Calculated properties

When the (11-20) facet of BaBi2O6 (space group P-31m, No. 162) (thickness t = 11.2 Å) is calculated with r2SCAN+D4, the electron affinity is 5.70 eV.